interstitial O near the orthorhombic Hf0.5Zr0.5O2(100)/amorphous SiO2 interface, 0.5 Å into the amorphous SiO2 from interface 2, bonded to 1 O + 1 Zr at charge 0, bonded to 1 Hf + 1 Si + 1 Zr at charge -2 | HSE06 (remark: one site in one model; a metastable level; the defect moves or rebonds away from this site; this method missed its lab check; includes rebonding) | vertical level above valence band of orthorhombic Hf0.5Zr0.5O2 (charge -1 to -2) 3.86 eV | relaxation energy after the vertical transition (charge -1 to -2) 2.25 eV | vertical level above valence band of orthorhombic Hf0.5Zr0.5O2 (charge -2 to -1) 0.16 eV | relaxation energy after the vertical transition (charge -2 to -1) 1.46 eV | mass-weighted displacement ΔQ between the charge states (-1/-2) 6.2 amu^½ Å